The reaction N-H* + BuCCH → N-(BuCCH·H)* (BuCCH = 1-hexyne) on NH2/NH-terminated amorphous Si3N4 (4.3 NH2/nm², 4.3 NH/nm²) (A = 1.16 nm², P = 10 Pa) was studied in transition-state theory on rev-vdW-DF2//r²SCAN+rVV10 (remark: this method missed its lab check on sticking probabilities; its edge-sharing tetrahedra may be unusually reactive; one patch of a glass that a learned potential made; the slab has a lower form; with estimated vibrations), where its Arrhenius activation energy of the surface reaction starting from the adsorbed state at 250 °C equals 1.65 eV, its log10 of the first-order rate constant for reaction of the adsorbed species, in s⁻¹, at 250 °C equals -4.4, its log10(k_rev/s⁻¹) at 250 °C equals -13.9 and its log10 of the reaction probability at 250 °C equals -15.8.
W on Ge's site in rutile GeO2 (P42/mnm) (charge +2, atom: O with 1 W at 1.90 Å and 2 Ge at 1.95 to 1.98 Å, 1.9 Å from the defect) was studied in PBEsol ΔSCF on r²SCAN geometries (remark: such values missed their lab check; less sure, as charge may have moved towards the hole), where its O 1s binding energy shift with respect to the pristine bulk equals 0.97 eV.
Ca substituting for Al at the (10-14) twin boundary in corundum Al2O3 (substituting on the most open Al site, charge -1, one solute atom per 0.67 nm²) was studied in r2SCAN (remark: not checked against measurements; no finite-size charge correction; the two grains differ in potential), where its segregation energy from substitutional solution in the Al2O3 bulk (negative when the solute is bound) equals -1.99 eV.
Within r²SCAN+rVV10//rev-vdW-DF2, NHN(a) → N2(a) + H(a) on the W(110) facet (remark: the same calculation in rev-vdW-DF2 missed its lab check) is found to have an E_TS − E_IS, with the adsorbed reactant as initial state of 1.24 eV.